DFT results

Compound & Case & Theory & Remark & Surface-normal component of the infrared intensity per cell [km/mol] \\
\hline
β-Si$_{3}$N$_{4}$(0001) with surface densities of 6.0 nm⁻² for NH$_{2}$ and 6.0 nm⁻² for NH & band of the antisymmetric N-H stretch of NH2 bonded to Hf (one mode per cell) at the reacting site before the step N-Hf(NH2)(NEtMe)2* + NH3 → N-Hf(NH2)2(NEtMe)* + HNEtMe (earlier: Hf(NEtMe)4 binds at N-H and loses NEtMe as HNEtMe, then NH3 replaces the grafted group's NEtMe with NH2, releasing HNEtMe), A$_{cell}$ = 1.5 nm² & DFT (PBEsol) & not checked against measurements & 0.0 \\
OH-terminated amorphous SiO$_{2}$ (4.1 OH nm⁻²) & band of the rock of CH3 bonded to Si (the highest in wavenumber of 3 such; 2 modes per cell) at the reacting site after the step O-H* + SiMe3(OMe) → O-SiMe2(OMe)* + CH4, A$_{cell}$ = 1.5 nm² & rev-vdW-DF2 & not checked against measurements; one small patch, and a learned potential made the glass; the product may have lower forms & 47 \\
OH-terminated amorphous InGaZnO$_{4}$ (6.9 OH nm⁻²) & band of the bend of OH bonded to Ga and W (the higher in wavenumber of 2 such; one mode per cell) at the reacting site after the step O-H* + WF6 → O-WF5* + HF, A$_{cell}$ = 1.2 nm² & r2SCAN+rVV10 & not checked against measurements; one small patch, and a learned potential made the glass; the product may have lower forms & 21 \\
H/Si(100)-(2×1) at 1 ML coverage (one H on each dimerized Si) & band of the O-C stretch of CH3 bonded to O (mixed with the symmetric Hf-O stretch of O bonded to C and Hf; the higher in wavenumber of 2 such; one mode per cell) at the reacting site after the step Si-H* + Hf(OMe)4 → Si-Hf(OMe)3* + MeOH, A$_{cell}$ = 1.2 nm² & DFT (PBEsol) & not checked against measurements; the product may have lower forms & 97 \\